amorphous Si₀.₅₆N₀.₂₅C₀.₁₉ (density 2.555 g/cm³) by r2SCAN with HSE06's shift (remark: a learned potential made the glass; this method failed a lab check: refractive index) → refractive index (633 nm) 3.084
amorphous Sn54Zr29Zn10Ga7 oxide by r2SCAN with HSE06's shift (remark: a learned potential made the glass) → refractive index (633 nm) 2.059
amorphous In73Ga27 oxide by r2SCAN with HSE06's shift (remark: a learned potential made the glass) → refractive index (633 nm) 2.080
amorphous Sn₀.₅₇Zn₀.₂₅In₀.₁₈O₁.₆₆ by r2SCAN with HSE06's shift (remark: a learned potential made the glass) → refractive index (633 nm) 2.075